Computed values

Within r2SCAN meta-GGA, YB2C2 (I4/mcm, No. 140) is found to have an energy of formation of -0.52 eV per atom.
Within DFT (PBEsol), Ca2Th4P5 (P-3m1, No. 164) is found to have an energy of formation of -1.38 eV per atom.
Co3Mn3Ge2Te4 (P-6m2) was studied in DFT (PBEsol), where its energy of formation equals -0.14 eV per atom.
lithium metavanadate (R3c, No. 161) was studied in DFT (PBEsol), where its energy of formation equals -2.36 eV per atom.
Within r²SCAN+rVV10, Tl2ReTcS4 (R-3, No. 148) is found to have an energy of formation of -0.61 eV per atom.
PaFeC2 (P4/nmm, No. 129) was studied in r2SCAN meta-GGA, where its energy of formation equals -0.28 eV per atom.
Zn6Pd3O6(BO3)2 (Cmmm, No. 65) was studied in HSE06 hybrid DFT, where its energy of formation equals -1.44 eV per atom.
Within HSE06 hybrid DFT, BaCaSn (Pnma) is found to have an energy of formation of -0.77 eV per atom.